Computed values

Q: What does r2SCAN+rVV10 give for a free-standing (111) film of 4 cation layers cut from cubic P-43m ZrO2 (bare, held to its symmetry) (remark: not checked against measurements; keeps its phase only while its symmetry is held)?
A: The longitudinal surface stress along the 7.22 Å edge of the surface cell (negative if compressive) is 5.24 N/m, the surface stress ⊥ 7.22 Å cell edge (+ tensile, − compressive) is 5.24 N/m and the absolute value of the shear surface stress τ_xy with x parallel to the 7.22 Å lattice vector is 0.00 N/m.